compound  system  functional  remark  result
clean InP(110) surface  reaction Zn(C2H5)2(g) → ZnC2H5* + C2H5* (dissociative adsorption; ZnC2H5 goes to the P atom and C2H5 to the In atom) at two top atoms that face each other across a trough (bare In and bare P), simulation cell of area 1.47 nm²  r2SCAN+rVV10  -  ΔZPE‡ relative to the adsorbed pre-reaction complex -0.03 eV; zero-point vibrational energy (ZPVE) correction to the transition state energy with respect to the isolated reactants -0.04 eV; ZPE correction to E_ads (before reaction) -0.01 eV; zero-point correction to the reaction energy from the separated reactants to the product 0.01 eV
H-covered Ge(111) with one adatom bound to each topmost Ge  etch step (*Ge)SiBr3 + H2O(g) → *GeH + SiBr3(OH)(g) (H2O breaking the last Si-Ge back bond), in-plane cell area of 1.25 nm²  r2SCAN+rVV10  -  vibrational zero-point correction to ΔE‡ with respect to the pre-reaction adsorption complex -0.02 eV; zero-point correction to the barrier measured from the separated reactants 0.01 eV; ZPE correction to E_ads (before reaction) 0.03 eV; zero-point energy correction to the reaction energy from separated reactants to separated products -0.02 eV
otherwise clean AlAs(110)  reaction CH3* → CH2* + H* (decomposition of an adsorbed fragment; the group's H moves to a surface Al atom that is two bonds from its site, and its C atom bonds to a surface As atom that is bonded to its site) at two bonded surface atoms (Al-CH3 and As-H), 1.36 nm² cell  r2SCAN+rVV10  -  zero-point-energy contribution to the activation barrier -0.16 eV; zero-point correction to the reaction energy -0.06 eV
GaAs(001)-c(4×4)α, otherwise clean  reaction PH3(g) + Cl* → PH2* + HCl(g) (exchange with a surface group; the molecule's H atom bonds to the surface group's Cl atom, and the rest of the molecule stays on the surface) at a surface Ga atom, with H on a neighbouring As, dimer in the middle of its block, 1.28 nm² surface cell  r2SCAN+rVV10  -  ΔE_ZPE of the intrinsic activation barrier (adsorbed state → TS) -0.12 eV; difference in zero-point energy between the transition state and the separated reactants -0.05 eV; ΔZPE_ads before reaction 0.07 eV; zero-point energy correction to the reaction energy from the separated reactants to the separated products -0.03 eV
hydroxylated cubic bixbyite In2O3(111) with 3.4 bridging OH groups per nm²  reaction O-InMe2* + O3 → O-InMe(CH2-OOOH)* (oxidant's insertion; following O-H* + InMe3 → O-InMe2* + CH4; the grafted In is bonded to one O and one OH of the surface), surface supercell of 1.78 nm²  r2SCAN+rVV10  -  ΔE_ZPE of the intrinsic activation barrier (adsorbed state → TS) -0.20 eV; difference in zero-point energy between the transition state and the separated reactants -0.13 eV; ΔZPE_ads before reaction 0.07 eV; zero-point energy correction to the reaction energy from the separated reactants to the product 0.14 eV
monoclinic ZrO2(-111) hydroxylated to 2.3 terminal OH/nm² and 2.3 bridging OH/nm², with 2.3 H2O/nm²  reaction O-H* + WF6 → O-WF5* + HF (first ligand exchange), simulation cell of area 1.33 nm²  r2SCAN+rVV10  the saddle covers only a later part of the step  ΔZPE‡ relative to the adsorbed pre-reaction complex -0.10 eV; zero-point vibrational energy (ZPVE) correction to the transition state energy with respect to the isolated reactants 0.00 eV
α-cristobalite SiO2(101) with 4.9 single silanols per nm²  reaction O-Zr(NMe2)3* + O3 → O-Zr(NMe2)2(NMeCH2-OOOH)* (oxidant's insertion; following O-H* + Zr(NMe2)4 → O-Zr(NMe2)3* + HNMe2; the grafted Zr is bonded to one O and one OH of the surface), 1.63 nm² cell  r2SCAN+rVV10  an electron probably moves on adsorption; its electronic state is in doubt; other bonds change too; the starting surface has a lower form; the surface has already gained unpaired spins  ΔE_ZPE of the intrinsic activation barrier (adsorbed state → TS) -0.15 eV
Si0.5Ge0.5(100)-(2×1) with one Cl per dimer atom  etch step (*Ge)(*Si)SiCl2 + HCl(g) → (*Si)SiCl3 + *GeH (HCl breaking the Si-Ge back bond; once the site has reacted with 1 Cl2), cell area 1.22 nm²  r2SCAN+rVV10  includes the strain of a crowded layer; one random arrangement of the alloy; other bonds change too  change in zero-point energy from the adsorbed state to the transition state -0.09 eV; ΔZPE‡ (separated reactants → TS) -0.06 eV